When Ruddlesden–Popper Ba3Sn2O7 is calculated with r2SCAN meta-GGA, the highest phonon frequency ω_max is 733 1/cm, the highest LO phonon frequency at Γ is 687 1/cm, the ⟨ω_ph⟩ is 276 1/cm, the Debye temperature from the mean phonon frequency is 529 K, the largest phonon band gap is 39 1/cm and the E_ZPE is 51.3 meV atom⁻¹.